Computed values

At the r2SCAN level, Fe3Co3Ni2 in Immm shows a site moments (Ni) of 0.76 μB. According to r2SCAN, Rb4CaCd3F12 in Im-3m has an electron effective mass of 0.53 m_e.